We ran PBE+D4 on AsGaIn₂P₂ (P4mm, No. 99) (remark: doubtful: it includes the strain energy of another functional's geometry) and found that its formation energy is 0.00 eV per atom.